WC-type MoP, F_P defect, 25% F by PBEsol+DMFT => largest lasting moment of a d shell in the paramagnet 0.144 μB, largest instantaneous moment of a d shell 1.775 μB
MnC₂N₂S₂ in P1̄ by PBEsol+DMFT => largest lasting moment of a d shell in the paramagnet 4.739 μB, largest instantaneous moment of a d shell 4.767 μB
Mg2NiAl3 in P63/mmc, neutral Al vacancy, 36-atom cell by PBEsol+DMFT => largest lasting moment of a d shell in the paramagnet 0.029 μB, largest instantaneous moment of a d shell 0.940 μB
Fe₃Co₄Pd₃ in P3m1, Cu_Pd defect (site 3 of 3), 11.1% Cu by PBEsol+DMFT => largest lasting moment of a d shell in the paramagnet 2.113 μB, largest instantaneous moment of a d shell 2.562 μB